Computed values

Compound  Space group  System  Theory  Lowest ω_opt(Γ) (< 0 if imaginary) [cm⁻¹]
tau-MnAl  -  -2.4% biaxial strain in the (110) plane, other dimensions held  r2SCAN  289.8
orthorhombic TaP  Pnma  -  HSE06  102.1
antiperovskite Ba₃SnO  Pm3̄m  -  PBEsol  39.25
trigonal YZr₂N₃  P3̄m1  -  r2SCAN  138.6
SrAg2S2  I41/amd  -  PET-OMAD-S (machine-learned potential)  18.80
In4GaP4As  Imm2  -  GFN1-xTB (tight binding)  30.89
monoclinic Pt₂AgAu  P2/m  -  PBEsol  71.04
trigonal CdHg₅Te₆  P3m1  +1.6% uniaxial strain along [0001], other dimensions held  r2SCAN  14.96